1. La2MnPdO6 (P21/c): r²SCAN crystal density 7.09 g/cm3, E_hull (compound itself excluded from the hull) 51 meV/atom, cohesive energy Ec 5.82 eV atom⁻¹
2. orthorhombic LiMnSiO₄ (P2₁2₁2₁): r²SCAN crystal density 3.68 g/cm3, E_hull (compound itself excluded from the hull) 17 meV/atom, cohesive energy Ec 5.53 eV atom⁻¹